{"compound": "AlCuLi", "space_group": "Imma, orthorhombic", "method": "DFT (r2SCAN)", "G [GPa]": 49, "E [GPa]": 120}
{"compound": "InBa2As2F", "space_group": "P42/mcm, tetragonal", "method": "r2SCAN+rVV10", "volume [Å3/atom]": 29}
{"compound": "rhombohedral C60 polymer (carbon)", "method": "r2SCAN+D3", "calculated ΔE (lowest direct gap − fundamental gap, free-standing 1L) [eV]": 0.11, "isolated-layer ionization energy IE (work function if metallic) [eV]": 5.35, "vacuum-level shift from one side of a freestanding layer to the other [eV]": 0.00, "calculated band gap increase from bulk to freestanding monolayer [eV]": 0.15, "isolated-layer net areal moment density m/A [μB per nm²]": 0}
{"compound": "La2B8O15", "space_group": "P2/c, monoclinic", "method": "hybrid DFT (HSE06)", "calculated Eg [eV]": 7.1}
{"compound": "BaBiO3 (barium bismuthate)", "space_group": "P-1, triclinic", "method": "DFT (r2SCAN)", "weighted surface energy of the Wulff shape [J m⁻²]": 0.56, "proportion of the equilibrium particle surface occupied by the dominant facet type [%]": 22, "flatness of the minimum-surface-energy crystal shape": 1.28, "elongation of the Wulff shape": 1.14, "equilibrium crystal shape (ECS) sphericity Ψ": 0.90, "formation energy ΔEf for a 5 nm crystallite [eV/atom]": -1.844}
{"compound": "AlGaRe", "space_group": "I4mm, tetragonal", "method": "DFT (r2SCAN)", "largest site-resolved magnetic moment [Bohr magnetons]": 0.52, "magnetic polarization J [T]": 0.21, "absolute spin polarisation at the Fermi level [%]": 33, "ferromagnetic stabilization energy relative to the lowest competing magnetic order [meV per magnetic atom]": 33.2}
{"compound": "SrBi6O20P4", "space_group": "P-1, triclinic", "system": "(0 0 1) surface", "method": "DFT (r2SCAN)", "ionization energy [eV]": 6.0}
{"compound": "Al8BeZn3O16", "space_group": "P-4m2, tetragonal", "method": "hybrid DFT (HSE06)", "minimum vertical separation between the two lowest conduction bands near the CBM (HSE06, up to 5 eV) [eV]": 2.50}
{"compound": "YLaTeO6", "space_group": "P212121, orthorhombic", "method": "DFT (r2SCAN)", "bulk modulus K [GPa]": 128}
{"compound": "Zr3Hg2N2", "space_group": "R-3m", "method": "DFT (r2SCAN)", "ΔEf [eV/atom]": -1.2}
{"compound": "Nd4SmTbTa2N8", "space_group": "C2/m", "system": "(100) surface", "method": "DFT (r2SCAN)", "remark": "on (100), with the saddle 0.04 eV below the gas", "r2SCAN NH3(g) dissociative chemisorption barrier [eV]": 0.00}
{"compound": "La3SmInSbAs3", "space_group": "P4/nmm", "method": "DFT (r2SCAN)", "ΔEf [eV/atom]": -1.5}
{"compound": "Os2Ti5O2", "space_group": "P4/mmm, tetragonal", "system": "(0 0 1) surface", "method": "RPBE", "DFT (RPBE) adsorption energy for H* [eV]": 0.26}
{"compound": "Ni2ZrHfGe2", "space_group": "P-4m2, tetragonal", "method": "the study of doping limits (r2SCAN, against HSE06's band edges)", "p-type Fermi-level pinning energy above the valence-band maximum [eV]": -0.44, "depth of the n-type pinning level below the bottom of the conduction band [eV]": -0.97}
{"compound": "CaThAs2O8", "space_group": "I-4m2, tetragonal", "method": "DFT (r2SCAN)", "volume [Å3/atom]": 14}
{"compound": "Ti6Fe6Zn11O32", "space_group": "R3, rhombohedral", "method": "r2SCAN+U", "ΔEf [eV/atom]": -2.2}
{"compound": "Ti4Hf4C5As2", "space_group": "Pmma, orthorhombic", "method": "DFT (r2SCAN)", "volume [Å3/atom]": 14}
{"compound": "PtSi2", "space_group": "Fm-3m, cubic", "method": "DFT (PBEsol)", "crystal density [g/cm3]": 8.74, "energy relative to the most stable decomposition products [meV atom⁻¹]": -15, "DOS(EF) [per eV per atom]": 0.29}
{"compound": "Ba3Cd2As2S2", "space_group": "R-3m", "method": "r2SCAN+rVV10", "volume [Å3/atom]": 30}
{"compound": "Hf2ZnMgN4", "space_group": "R3m, rhombohedral", "method": "DFT (r2SCAN)", "magnetic moment per atom [Bohr magnetons per atom]": 0.0}
{"compound": "SrAl3Ge", "space_group": "P4/mmm", "method": "DFT (r2SCAN)", "magnetic moment per atom [Bohr magnetons per atom]": 0.0}
{"compound": "Ca7Cu8NiO16", "space_group": "Fmm2", "method": "hybrid DFT (HSE06)", "ΔEf [eV/atom]": -1.7}
{"compound": "molybdenum(VI) oxide-II", "expt.": "MoO3 (molybdite, Pnma): formation enthalpy = -745.2 kJ/mol, or -1.931 eV/atom (298 K)", "method": "r2SCAN+U", "ΔEf [eV/atom]": -1.9}
{"compound": "TiLi2N2", "space_group": "Ibca, orthorhombic", "method": "hybrid DFT (HSE06)", "calculated Eg [eV]": 2.6}